Calculated properties

We ran DFT-r2SCAN on Rh2CuAl (space group Fm-3m) and found that its states at the Fermi level is 0.81 per eV per atom. We ran DFT-r2SCAN on RhPt12Zn3 (space group P4/mmm) and found that its states at the Fermi level is 0.83 per eV per atom. We ran DFT-r2SCAN on La3ScSi2 (space group Immm) and found that its states at the Fermi level is 0.74 per eV per atom. When cubic Laves phase CaNi2 is calculated with DFT-r2SCAN, the states at the Fermi level is 0.74 per eV per atom. When AcTl2O (space group P4/nmm) is calculated with r²SCAN+rVV10, the states at the Fermi level is 0.29 per eV per atom. When Ba2SrGa2Sn2 (space group Immm) is calculated with DFT-r2SCAN, the states at the Fermi level is 0.29 per eV per atom. When LaCeCu2Bi2Sb2 (space group P4mm) is calculated with r²SCAN+rVV10, the states at the Fermi level is 0.38 per eV per atom. We ran DFT-r2SCAN on Hf3Cu2Zn4 (space group C2/m) and found that its states at the Fermi level is 0.75 per eV per atom.